PET-OMAD-S (machine-learned potential) run on SnPbGe2 in Pmm2, (100) biaxial strain, ε = -1.6% (remark: without LO-TO splitting) finished: highest optical phonon frequency at Γ = 225 cm⁻¹
DFT (r2SCAN) run on Zr2Ti2CN3 in R-3m, -0.75% biaxial strain in the (0001) plane finished: perpendicular strain ε⊥ along the (0001) normal = 0.524 %